| crystal | case | theory | remark | E_a from the adsorbed state [eV] | ΔE_TS (vs. separated reactants) [eV] |
|---|---|---|---|---|---|
| OH-terminated amorphous HfO2 (6.7 OH nm⁻²) | reaction ZnEt2 → ZnEt* + Et* (ZnEt2 = diethylzinc), simulation cell cross-section 1.19 nm² | rev-vdW-DF2//r2SCAN+rVV10 | r2SCAN+rVV10 missed its lab check on barriers; one patch of a glass that a learned potential made | 0.66 | -0.09 |